Compound  Symmetry  Case  Theory  Remark  Result
HfO2  Pca21  N on O's site next to Sr on Hf's site, charge 0, spin 1/2, on the O site with 3 Hf at a mean 2.10 Å, about C1 symmetry, nucleus: Hf with 7 O at 1.99 to 2.66 Å and 1 N at 2.17 Å, 2.17 Å from the atom with the most spin  DD-PBE0 on HSE06 geometries  the electron may be partly the host's own; the isotropic part lacks core polarization  isotropic component of the ¹⁷⁷Hf hyperfine tensor -15.3 MHz; ¹⁷⁷Hf dipolar HFC A_dip (A∥ = A_iso + 2A_dip) 0.94 MHz
*SiH2 → *SiH + *H over Rh(100)  -  -  harmonic transition-state theory on RPBE//rev-vdW-DF2  no saddle, as the path falls straight to the products; a reactant or product has no intact minimum  log10 of the backward rate constant in site⁻¹ s⁻¹ at 300 °C and unit coverages -0.2
non-crystalline In–Ga–Zn oxide with [In]:[Ga]:[Zn] = 1:2:1  -  O atom (bonded to 2 In and 2 Ga; 2.78 Å from the defect) at interstitial H (charge +1; as a hydroxyl; nearest metals Ga at 2.3 Å, Ga at 2.6 Å, In at 2.7 Å, Ga at 2.8 Å and In at 3.0 Å)  HSE06 on r2SCAN geometries  such values missed their lab check; a learned potential made the glass  ¹⁷O C_Q -2.20 MHz
α-cristobalite SiO2(101) with 4.9 single silanols per nm²  -  those unreacted O-H bonds that were held in place (2 per cell) around the step O-H* + Si(nPr)(OMe)3 → O-Si(nPr)(OMe)2* + MeOH, 1.6 nm² cell  finite-field PBEsol  not checked against measurements; the product may have lower forms; each bond is taken as a local mode  summed IR stretch intensity (after the step, E ⊥ surface) 11 km/mol
the reaction (CH3)3CNH2* → CH3C(CH2)(CH3)NH2* + H* on Mo(110) precovered with 1.8 CH2CHCHCH2 per nm²  -  1.12 nm² cell  rev-vdW-DF2  the layer has a lower arrangement that the search missed  C–H distance in the transition state, breaking bond 1.52 Å; ν‡ (magnitude of the imaginary frequency, fixed slab) 1085 cm⁻¹; q_Bader(ads) at the TS -0.39 e; zero-point energy correction to the forward activation energy -0.17 eV
amorphous Ga-Zn oxide (Ga:Zn = 1:5)  -  O atom (bonded to 2 Ga and 1 Zn at 1.83 to 1.95 Å), defect-free, quenched sample 3  HSE06 on r2SCAN geometries  such values missed their lab check; a learned potential made the glass  ¹⁷O C_Q 4.43 MHz
hexagonal lanthana  P-3m1  silicon–nitrogen complex (SiLa–NO), charge +3, spin 1/2, on the O site with 4 La at a mean 2.39 Å, about C1 symmetry, nucleus: O with 1 Si at 1.64 Å and 3 La at 2.43 to 2.59 Å, 2.75 Å from the atom with the most spin  HSE06  -  local p-channel spin population (PAW-sphere projection) 0.012 electrons
fluorinated monoclinic ZrO2(-111), with 18.0 F per nm²  -  reaction Zr* + 4 F* + 2 CO(g) → Zr vacancy + ZrF4(CO)2(g) at a top Zr atom (originally bonded to 6 F; already out on the surface, 6.4 Å from its lattice site), in a rebuilt form of the surface, 1.33 nm² cell  r2SCAN+rVV10  not checked against measurements; the surface has many rebuilt forms, and lower ones may exist; the surface is metastable, as it has a lower form  overall reaction energy per removed atom 1.91 eV
non-crystalline In–Ga–Zn oxide with [In]:[Ga]:[Zn] = 2:3:1  -  Ga atom (bonded to 4 O; 3.54 Å from the defect) at an O vacancy holding one H (charge -1; as H on metal; the missing O was bonded to 1 In and 2 Ga; nearest metals Ga at 1.7 Å, In at 1.8 Å, Ga at 2.1 Å, Ga at 3.0 Å and Ga at 3.5 Å)  HSE06 on r2SCAN geometries  such values missed their lab check; a learned potential made the glass; the structure isn't a minimum in HSE06; metals trap two of the electrons, and in HSE06 such forms are almost never as stable as charge +1; includes a lasting rearrangement of the glass  nuclear quadrupole coupling constant C_Q of ⁷¹Ga -14.5 MHz
β-Si3N4(0001) facet functionalized with F at 6.0/nm² and NH at 6.0/nm²  -  ligand transfer F* + GeCl4 → Cl* + GeFCl3, which hands Cl to a top Si atom (originally bonded to 3 N and 1 F), 1.50 nm² cell  HSE06-D3(BJ)//r2SCAN+rVV10  r2SCAN+rVV10 missed its lab check on barriers  barrier height measured from the adsorbed state 2.58 eV; ETS − E_separated reactants 2.10 eV; reverse activation barrier relative to the adsorbed products 1.96 eV; highest overall barrier between any state and a later state, with the desorption step counted 2.58 eV
aqueous [TiOCl2(OH)2(H2O)]²⁻/[TiCl2(OH)3(H2O)]²⁻ couple with H⁺ uptake  -  -  PBE0-D3(BJ)/SMD//B3LYP-D4 with 12 explicit outer waters  the method's mean absolute error on like measurements is 0.19 V; a species often fell apart among outer waters  standard reduction potential on the SHE scale -0.33 V
3C-silicon carbide  -  carbon–aluminum complex (CSi–AlSi), 3C polytype, charge -1, Cs symmetry, local vibrational mode: the 2nd highest of 4, mostly of atoms other than the defect's C, in a phonon gap  PBEsol at r2SCAN's lattice  its lab check passed, but had no case like this  harmonic wavenumber 707 cm⁻¹
near-interfacial Si-site C in the SiO2/4H-SiC(11-20) system  -  2.3 Å into the 4H-SiC from interface 1  TASK  one site in one model; shallow levels aren't counted  charge state stable throughout the bandgap of 4H-SiC 0.00 e
reaction Ir(hfac)(CO)2* → Ir(hfac)(CO)* + CO* on Ir(111) precovered with 1.2 hfac per nm²  -  1.61 nm² cell, hfac: hexafluoroacetylacetonate  rev-vdW-DF2  -  Ir–C distance in the transition state, breaking bond 2.94 Å; ν‡ (magnitude of the imaginary frequency, fixed slab) 172 cm⁻¹; q_Bader(ads) at the TS -0.56 e; zero-point energy correction to the forward activation energy -0.05 eV
titanium disilicide (TiSi2)  Cmcm  lithium at an interstitial site (Li_{i})  optB86b-vdW on r2SCAN geometries  not checked against measurements  E_sol(Li) vs. bulk Li 1.94 eV
Ga single atom + 2 V_S2 (adjacent columns) in free-standing 1H-WS2 monolayer  -  where it lands  r2SCAN+rVV10  -  Bader charge of Ga 0.41 e; Hirshfeld moment on Ga 0.04 μ_B; total magnetic moment 1 μ_B; shortest Ga-S distance 2.65 Å; shortest Ga-W distance 2.85 Å
TaN  P-6m2  dissolved In, rich limits set by the pure elements or spontaneous vacancies, ignoring other compounds  r2SCAN  not checked against measurements  Q_int (equilibrium, Ta-rich, from the most stable site) 14.05 eV; Q_int (equilibrium, N-rich, from the most stable site) 16.71 eV
bixbyite indium(III) oxide  Ia-3  titanium–carbon complex (TiIn–CO), charge +2, spin 1/2, on the In site with 6 O at a mean 2.19 Å, about C1 symmetry, nucleus: In with 5 O at 2.13 to 2.22 Å and 1 C at 2.46 Å, 2.46 Å from the atom with the most spin  HSE06  the isotropic part lacks core polarization  indium-115 isotropic HFC constant 318 MHz; ¹¹⁵In anisotropic HF coupling A_aniso (A∥ = A_iso + 2A_aniso) 28.0 MHz
rutile titania  P4_2/mnm  molybdenum at an interstitial site (Mo_{i})  DD-RSH-CAM  a lower state may be missing; less sure for a partly filled d or f shell; a charge may not be stable; this method missed its lab check  ε(3+/2+) − Ev 3.28 eV; Ec − ε(3+/2+) 0.83 eV; ε(2+/+) − Ev 3.47 eV; Ec − ε(2+/+) 0.65 eV; ε(+/0) − Ev 3.57 eV; Ec − ε(+/0) 0.55 eV
Zr2Al2O7 in non-crystalline form  -  one Kr atom, at one cell's bottleneck, centred 1.89 Å from the nearest atom of the undisturbed glass, closest contact Kr to O 2.47 Å  PBE0-D3(BJ) on r2SCAN+rVV10 geometries  not checked against measurements; a learned potential made the glass; bonds of the glass change; a lower path may be missing  permeation energy barrier ΔE_perm (top of the easiest pathway through the glass, with the free gas as zero) 5.75 eV; energy barrier for diffusion along the easiest path through the glass (highest point minus lowest-energy site) 4.24 eV
argutite (germania)  -  silicon–aluminum complex (SiGe–AlGe), charge -1, atom: O with 1 Si at 1.76 Å, 1 Ge at 1.88 Å and 1 Al at 1.89 Å, 1.8 Å from the defect  PBEsol ΔSCF on r2SCAN geometries  such values missed their lab check  O 1s XPS chemical shift relative to the defect-free host -0.60 eV
aluminum nitride (AlN)  -  vacancy–zirconium complex (VN–ZrAl), charge -1, spin 1/2, about Cs symmetry, nucleus: N with 4 Al at 1.85 to 1.94 Å, 3.71 Å from the atom with the most spin, mean of 2 alike  PBEsol on HSE06 geometries  -  isotropic hyperfine parameter A_iso of ¹⁴N 2.20 MHz; ¹⁴N anisotropic hyperfine constant b (A∥ = a + 2b) 0.54 MHz; ¹⁴N quadrupole coupling constant e²qQ/h -0.12 MHz; site spin magnetisation (Voronoi-cell integration) 0.009 electrons
gallium(III) nitride (GaN)  -  manganese–beryllium complex (MnGa–BeGa), charge -1, spin 2, about Cs symmetry, nucleus: N with 1 Be at 1.83 Å, 1 Mn at 1.92 Å and 2 Ga at 1.97 Å, 1.92 Å from the atom with the most spin  HSE06  -  ¹⁴N principal hyperfine coupling constant (smallest in magnitude) -0.98 MHz; ¹⁴N principal hyperfine coupling constant (middle by magnitude) -1.24 MHz; ¹⁴N HFC tensor principal value of greatest magnitude -7.71 MHz; core-polarization contribution to the ¹⁴N isotropic hyperfine coupling constant 1.55 MHz
clean Cu(110) slab  -  etch step CH3F(g) → CH3 (on 2 Cu) + F (on 2 Cu) (CH3F breaking its C-F bond), 1.08 nm² cell  r2SCAN+rVV10  not checked against measurements  E_ads before reaction (negative = bound) -0.35 eV; reaction energy referenced to the separated reactants -1.35 eV; ΔE of the same dissociation (separated reactants → most stable product found, not necessarily bonded as written) -1.59 eV
aqueous oxidation of the Si-Si bond of SiH-Si under the dimer of a nine-atom cage cut from Si(100) and capped with H (a cluster model of silicon) by peracetic acid  -  3 further explicit waters, etchant at 1 mol/L, multistep oxidation  LC-ωPBE-D3(BJ)/SMD//B3LYP-D4  this method missed its lab check  largest free energy barrier at 25 °C measured from the reactants or any preceding minimum 128.9 kJ mol⁻¹; per-bond log10 TST rate (rate in s⁻¹) for 1 M etchant at T = 25 °C -9.8
thermal ALD of Co on Co(0001) from CoCp2, then HCOOH  -  doses: 10 Pa for 2 s then 100 Pa for 10 s, with 5 s purges  a mean-field microkinetic model on rev-vdW-DF2 (worse than guessing on published processes)  this model missed its lab check; may miss an oxide, with no Hubbard U; the model has no sink for the precursor's carbon, so any that stays limits growth; saturation is unsure, as dense layers rebuild the surface; self-limited growth  net Co deposition per ALD cycle at 400 °C 1.6 atoms/nm²
the aqueous oxidation of the Si-Ge bond of Si(GeH3)(SiH3)(OH)-GeH3 (a cluster model of SiGe) by peracetic acid  -  3 further explicit waters, etchant at 1 mol/L, multistep oxidation  ωB97M-V/SMD//B3LYP-D4  this method missed its lab check; a structure keeps a stray imaginary mode  Eel(product complex) − Eel(separated reactants) -494.9 kJ mol⁻¹
vapor-phase conversion of SnH2(CH3)2 and SiH4 into SnH3(CH3) and SiH3CH3 by exchange of ligands  -  -  PW6B95-D3(BJ)//ωB97X-D3(BJ)  not checked against measurements  enthalpic barrier at 298 K from infinitely separated reactants along the singlet reaction path 252.1 kJ mol⁻¹
fcc Al Σ3(111)[1-10] symmetrical tilt grain boundary with Zr solute  -  substituting for Al 2.3 Å from the boundary plane, one solute atom per 0.83 nm²  r2SCAN  this method missed its lab check; may depend on the cell's size  energy of the segregated solute minus that of the solute on a substitutional site in bulk Al -0.08 eV
indium(III) phosphide (InP)  -  molybdenum incorporated on the indium sublattice (MoIn), net spin 2 μB at charge +1 and 1 μB at charge 0  HISS  this method missed its lab check  ε(+/0) − Ev 1.19 eV; Ec − ε(+/0) 0.54 eV
wurtzite ZnO with Cd on 25% of the cation sites  -  (0001) film at 0% biaxial strain, one quasi-random Zn36Cd12O48 cell, uniform polarization reversal through the layered hexagonal structure  r2SCAN+rVV10  -  volume per cation at the transition state 22.87 Å³; c/a (TS) 1.444; calculated VBM–CBM gap (at the transition state) 1.14 eV
amorphous ZrO2 MIM capacitor with Pt(111) electrodes  -  O atom (bonded to 3 Zr at 2.15 to 2.46 Å and 1 Pt at 2.16 Å; 2.2 Å into the amorphous ZrO2 from the electrode's outer plane) in a stack  r2SCAN ΔSCF  atoms' shifts narrowly missed their lab check; one small model of the interface; the oxide's binding energies are probably too high  O 1s BE (vs. EF, calibrated to one measured line) 529.51 eV